DFT results

At the r²SCAN level, SiC (No. 216) (in biaxial tension in (110), equal strains in the plane, free along its normal) shows a strain normal to the plane (at 0.8% biaxial strain) of -0.2 %, a strain normal to the plane (at 2% biaxial strain) of -0.5 %, a strain normal to the plane (at 4% biaxial strain) of -0.8 %, a strain normal to the plane (at 6% biaxial strain) of -1.1 %, a strain normal to the plane (at 8% biaxial strain) of -1.3 % and a strain normal to the plane (at 10% biaxial strain) of -1.4 %.
At the r²SCAN level, Pt (Fm-3m) (in shear on (110) along [1-10], other stresses relaxed) (remark: a lower, probably false magnetic state was set aside) shows a strain normal to the plane (at 1.4% shear strain) of 0.0 % and a strain normal to the plane (at 3.5% shear strain) of -0.1 %.
According to r²SCAN, an ordered alloy with C on 1 of 8 P sites in InP (F-43m) (neutral In8P7C cell of symmetry F-43m, in shear on (111) along [11-2], other stresses relaxed) has a strain normal to the plane (at 1.4% shear strain) of 0.0 %, a strain normal to the plane (at 3.5% shear strain) of 0.0 %, a strain normal to the plane (at 7% shear strain) of -0.1 %, a strain normal to the plane (at 10.5% shear strain) of -0.2 %, a strain normal to the plane (at 14% shear strain) of -0.3 % and a strain normal to the plane (at 17.5% shear strain) of -0.5 %.
At the r²SCAN level, RuSi (No. 221) (under a constant hydrostatic tension of 2 GPa, in shear on (110) along [001], other stresses relaxed, stress and strain counted from the hydrostatic state) (remark: past the first instability in r2SCAN) shows a strain normal to the plane (at 35% shear strain) of 9.9 %.
At the r²SCAN level, PdSi (No. 62) (MnP-type structure, axes b < a < c, in shear on (001) along [010], other stresses relaxed) (remark: the structure may change to another form before the highest stress; past the first instability in r2SCAN) shows a strain normal to the plane (at 31.5% shear strain) of 14.0 %.
According to r²SCAN, BeSe (No. 216) (in shear on (111) along [-1-12], other stresses relaxed) has a strain normal to the plane (at 21% shear strain) of 2.2 %, a strain normal to the plane (at 24.5% shear strain) of 3.1 %, a strain normal to the plane (at 28% shear strain) of 4.5 %, a strain normal to the plane (at 29.8% shear strain) of 5.5 %, a strain normal to the plane (at 30.6% shear strain) of 6.1 % and a strain normal to the plane (at 31.5% shear strain) of 7.6 %.
According to r²SCAN, Si (No. 194) (hexagonal-diamond structure, in shear on (0001) along [2-1-10], other stresses relaxed) has a strain normal to the plane (at 1.4% shear strain) of 0.0 %, a strain normal to the plane (at 3.5% shear strain) of 0.0 %, a strain normal to the plane (at 7% shear strain) of 0.0 %, a strain normal to the plane (at 10.5% shear strain) of -0.1 %, a strain normal to the plane (at 14% shear strain) of -0.1 % and a strain normal to the plane (at 17.5% shear strain) of -0.2 %.
At the r²SCAN level, TiB2 (No. 191) (AlB2-type structure, in shear on (0001) along [1-100], other stresses relaxed) shows a strain normal to the plane (at 1.4% shear strain) of 0.0 %, a strain normal to the plane (at 3.5% shear strain) of 0.1 %, a strain normal to the plane (at 7% shear strain) of 0.6 %, a strain normal to the plane (at 10.5% shear strain) of 1.3 %, a strain normal to the plane (at 14% shear strain) of 2.4 % and a strain normal to the plane (at 17.5% shear strain) of 3.6 %.
According to r²SCAN, MgF2 (No. 136) (rutile-type structure, in shear on (110) along [001], other stresses relaxed) has a strain normal to the plane (at 21% shear strain) of 2.1 %, a strain normal to the plane (at 24.5% shear strain) of 3.0 % and a strain normal to the plane (at 28% shear strain) of 4.1 %.
At the r²SCAN level, AlTi2C (No. 194) (MAX-phase structure, in shear on (10-10) along [-12-10], other stresses relaxed) shows a strain normal to the plane (at 1.4% shear strain) of 0.0 %, a strain normal to the plane (at 3.5% shear strain) of 0.1 %, a strain normal to the plane (at 7% shear strain) of 0.3 %, a strain normal to the plane (at 10.5% shear strain) of 0.7 %, a strain normal to the plane (at 14% shear strain) of 1.3 % and a strain normal to the plane (at 17.5% shear strain) of 1.9 %.
At the r²SCAN level, BeO (No. 186) (wurtzite structure, in shear on (0001) along [1-100], other stresses relaxed) shows a strain normal to the plane (at 1.4% shear strain) of 0.0 %, a strain normal to the plane (at 3.5% shear strain) of 0.1 %, a strain normal to the plane (at 7% shear strain) of 0.2 %, a strain normal to the plane (at 10.5% shear strain) of 0.5 %, a strain normal to the plane (at 14% shear strain) of 0.8 % and a strain normal to the plane (at 17.5% shear strain) of 1.1 %.
According to r²SCAN, ZrN (No. 225) (in shear on (111) along [1-10], other stresses relaxed) has a strain normal to the plane (at 1.4% shear strain) of 0.0 %, a strain normal to the plane (at 3.5% shear strain) of 0.1 %, a strain normal to the plane (at 7% shear strain) of 0.4 %, a strain normal to the plane (at 10.5% shear strain) of 1.1 %, a strain normal to the plane (at 14% shear strain) of 2.0 % and a strain normal to the plane (at 17.5% shear strain) of 3.0 %.